Computed values

With BSE on r2SCAN, we obtain for (H3O)Cl [R3m] a linear dichroism in O K-edge XAS of 9.346 Mb and an energy of the first O K-edge peak below the conduction band minimum (BSE) of 0.8 eV.

Calculations on (HF)2(OF2) [Cm, #8] with BSE on r2SCAN yield a linear dichroism in O K-edge XAS of 24.336 Mb and an energy of the first O K-edge peak below the conduction band minimum (BSE) of 9.6 eV.

With BSE on r2SCAN, we obtain for arsenious acid [R-3, #148] a linear dichroism in O K-edge XAS of 2.621 Mb and an energy of the first O K-edge peak below the conduction band minimum (BSE) of 3.0 eV.

With BSE on r2SCAN, we obtain for K3(NO2)2I [Cm] a linear dichroism in O K-edge XAS of 8.849 Mb and an energy of the first O K-edge peak below the conduction band minimum (BSE) of 6.4 eV.